Simulation summary

Na₂SiSe₃ (space group Cmc2₁) by HSE -> computed VBM–CBM gap 3.16 eV
chalcopyrite BeSnAs2 (space group I-42d) by HSE06+D3 -> computed VBM–CBM gap 1.26 eV